Computed values

Crystal	Symmetry	Case	experiment	Method	Remark	Result
tetragonal Sr2BiF2(101) slab	I4/mmm	7.8 Å film	-	r²SCAN+SOC	-	density of states within about 0.2 eV of the Fermi level 0.276 states/eV per atom
Fe5Al8	I-43m	Mo substituting for Al (12-fold site), 1 in 16	-	DFT-LDA	doubtful	net spin moment of the cell 13.32 μB
IrNiCuAl	F-43m	(110) surface, 4.1 Å film	-	HSE06 hybrid DFT	-	theoretical band gap 0.00 eV
tetragonal ordered CoGa0.8Al0.2(110) slab	P4/mmm	4.0 Å film	-	PET-OMat-S (machine-learned potential)	-	surface energy 1.55 J/m2
Te2Se	P63mc	-	-	r²SCAN+D4	-	volume 30.6 Å³/atom
Mg11ZnSc	C2/m	-	-	DFT-LDA	-	density of states within about 0.4 eV of the Fermi level 0.436 states/eV per atom
Ti5Se4	I4/m	Ru substituting for Ti (7-fold site), 1 in 15	-	rev-vdW-DF2	-	density of states within about 0.4 eV of the Fermi level 0.727 states/eV per atom
tetragonal W2IrRh3Al2	I4mm	-	-	RPA@r²SCAN	-	energy of mixing from WRh2Al and WIr2Al in the P4/mmm structure -12.47 meV/atom
tetragonal Sr4Sb2O	I4mm	-	-	LAK	doubtful: it includes the strain energy of another functional's geometry	energy of formation -1.72 eV/atom
triclinic Fe4PdNi7(001) slab	P-1	12.3 Å film	-	r2SCAN meta-GGA	-	mean distance to the nearest neighbour 2.438 Å; distance between the film's outermost nuclei 10.42 Å; shortest distance between two atoms 2.404 Å
ZrNiCuAl	P-6m2	-	-	MACE-MPA-0 (machine-learned potential)	-	bulk modulus 138 GPa
Ba2Pd6SiAs	R-3m	(11-20) surface, 10.0 Å film	-	HSE06 hybrid DFT	-	density of states within about 0.2 eV of the Fermi level 0.216 states/eV per atom
monoclinic Cs4Re6Se13	C2/c	Os_Re (site 2 of 3), 1 in 12	-	AM05	doubtful: it includes the strain energy of another functional's geometry	substitution energy 1.23 eV
Hf5S8Se2	-	neutral Hf vacancy (next to 4 S and 2 Se) in a sheet, 30-atom cell, from the pure elements	-	GGA-PBEsol	doubtful: the cell, or its vacuum, may be too small for this result	defect formation energy 7.08 eV
Sc2Zr2Se3S3	Pm	-	-	r2SCAN meta-GGA	-	volume 23.2 Å³/atom
tetragonal AuTlS2	P4/mbm	Ni_Au, 1 in 8	-	HSE06 hybrid DFT	-	theoretical widest gap near the Fermi level 0.361 eV; theoretical gap between filled and empty levels 0.000 eV
Y2Ge2Bi	P4/mbm	Sn substituting for Bi, 1 in 6	-	r2SCAN meta-GGA	-	density of states within about 0.4 eV of the Fermi level 0.471 states/eV per atom
Pd4AgO8	C2/m	F substituting for O (site 2 of 3), 1 in 16	-	r²SCAN+D3(BJ)	-	density of states within about 0.4 eV of the Fermi level 0.390 states/eV per atom
monoclinic BaPdO3(110) slab	C2/m	9.7 Å film	-	r²SCAN+SOC	-	electron affinity 2.25 eV
Au3Cu	P63/mmc	(10-10) surface, 9.7 Å film	bulk Au3Cu (ordered L1_2, Pm-3m): band gap = 0 eV (metallic, no gap)	r2SCAN meta-GGA	-	theoretical band gap 0.00 eV
monoclinic Sc4SbTe3	C2/m	Se_Te (site 1 of 2), 1 in 18	-	HSE06 hybrid DFT	-	density of states within about 0.4 eV of the Fermi level 0.491 states/eV per atom
hexagonal ScSe	P6_3/mmc	I_Se (site 1 of 2), 1 in 16	-	r2SCAN meta-GGA	-	lattice constant a 3.844 Å; lattice constant c 13.00 Å; mean distance from the doped site to its 6 nearest neighbours 2.964 Å; change in volume per atom 2.063 %
Fe5Co4Ni	P4/m	(101) surface, 10.3 Å film	-	r2SCAN meta-GGA	-	mean distance to the nearest neighbour 2.384 Å; distance between the film's outermost nuclei 9.609 Å; shortest distance between two atoms 2.280 Å
tetragonal ScTi2Al4	I4/mmm	W_Ti, 1 in 8	-	HSE06 hybrid DFT	-	density of states within about 0.4 eV of the Fermi level 0.529 states/eV per atom